According to DFT (r2SCAN), the asymmetric 22.6° grain boundary (13 -11 3)/(7 13 -9) (Σ13) in fluorite NiSi2 has an interfacial excess volume per unit area of 0.36 Å, a closest Si-Si approach of 2.30 Å, a nearest-neighbor Si-Ni distance (shortest) of 2.21 Å and a closest Ni-Ni approach of 2.63 Å.

According to DFT (r2SCAN), an asymmetric grain boundary in FeB-type TiSi with boundary planes (7 -1 2) and (5 -3 -2) and a misorientation angle of 51° (remark: a lower structure may exist) has an interfacial excess volume per unit area of 0.17 Å, a closest Si-Si approach of 2.26 Å, a nearest-neighbor Si-Ti distance (shortest) of 2.42 Å and a closest Ti-Ti approach of 2.65 Å.

According to DFT (r2SCAN), the asymmetric 38.8° grain boundary (-8 -11 10)/(16 -5 -2) (Σ95) in CsCl-type NiAl has an interfacial excess volume per unit area of 0.33 Å, a closest Al-Al approach of 2.47 Å, a nearest-neighbor Al-Ni distance (shortest) of 2.26 Å and a closest Ni-Ni approach of 2.34 Å.

At the DFT (r2SCAN) level, the asymmetric 27.8° grain boundary (2 -8 7)/(-10 4 1) (Σ13) in fluorite CoSi2 (remark: a lower structure may exist) shows an interfacial excess volume per unit area of 0.20 Å, a closest Si-Si approach of 2.30 Å, a nearest-neighbor Si-Co distance (shortest) of 2.13 Å and a closest Co-Co approach of 2.52 Å.